Q: What does r2SCAN give for vacancy-mediated migration of Au in Pd₂Si (space group P-62m) (substitutional on the Pd site, paired with V_Pd) (remark: not checked against measurements)?
A: The solute-vacancy binding energy (positive if they attract) is 0.05 eV.

Q: What does r2SCAN give for vacancy-mediated migration of Re in Mo₃Al (space group Pm-3n) (substitutional on the Mo site, paired with V_Mo) (remark: not checked against measurements)?
A: The solute-vacancy binding energy (positive if they attract) is 0.16 eV.

Q: What does optB86b-vdW on r²SCAN geometries give for vacancy-mediated migration of Ir in Nb₄N₃ (space group I4/mmm) (substitutional on the Nb site, paired with V_Nb) (remark: not checked against measurements; the host rearranges differently round the pair and the lone vacancy)?
A: The solute-vacancy binding energy (positive if they attract) is 0.68 eV.

Task: estimate the r2SCAN result for vacancy-mediated migration of W in Ni₂Al₃ (space group P-3m1) (substitutional on the Al site, paired with V_Al) (remark: not checked against measurements).
Answer: solute-vacancy binding energy (positive if they attract) 0.13 eV

Task: estimate the PBEsol on r²SCAN geometries result for vacancy-mediated migration of Ni in Mo₃Si (space group Pm-3n) (substitutional on the Mo site, paired with V_Mo) (remark: not checked against measurements).
Answer: solute-vacancy binding energy (positive if they attract) 0.39 eV

Q: What does optB86b-vdW on r²SCAN geometries give for Pt migration by the vacancy mechanism in RhAl (space group Pm-3m) (on Rh's site, paired with a vacancy of Rh) (remark: not checked against measurements)?
A: The solute-vacancy binding energy (positive if they attract) is 0.28 eV.

Q: What does optB86b-vdW on r²SCAN geometries give for vacancy-mediated migration of Sb in TaN (space group P-6m2) (substitutional on the N site, paired with V_N) (remark: not checked against measurements; a structure wasn't relaxed in its final electronic state)?
A: The solute-vacancy binding energy (positive if they attract) is 0.45 eV.

Task: estimate the r2SCAN result for vacancy-mediated migration of Pd in VN (space group P-6m2) (substitutional on the N site, paired with V_N) (remark: not checked against measurements; the host rearranges differently round the pair and the lone vacancy).
Answer: solute-vacancy binding energy (positive if they attract) 1.02 eV

Q: What does optB86b-vdW on r²SCAN geometries give for vacancy-mediated migration of Sb in TiC (space group Fm-3m) (substitutional on the Ti site, paired with V_Ti) (remark: not checked against measurements)?
A: The solute-vacancy binding energy (positive if they attract) is 1.74 eV.

Q: What does RPBE on r²SCAN geometries give for vacancy-mediated migration of Zr in Ti₂AlC (space group P6₃/mmc) (substitutional on the Al site, paired with V_Al) (remark: not checked against measurements)?
A: The solute-vacancy binding energy (positive if they attract) is 0.02 eV.

Task: estimate the r2SCAN result for vacancy-mediated migration of Y in HfC (space group Fm-3m) (substitutional on the Hf site, paired with V_Hf) (remark: not checked against measurements).
Answer: solute-vacancy binding energy (positive if they attract) 0.82 eV

Q: What does RPBE on r²SCAN geometries give for vacancy-mediated migration of Pt in RhSi (space group Pnma) (substitutional on the Si site, paired with a Si vacancy, b < a < c setting) (remark: not checked against measurements)?
A: The solute-vacancy binding energy (positive if they attract) is 0.48 eV.